Simulation summary

alpha-germanium, nickel interstitial, charge state q = 0 | r2SCAN | shortest Ni–Ge distance around Ni (×6) 2.41 Å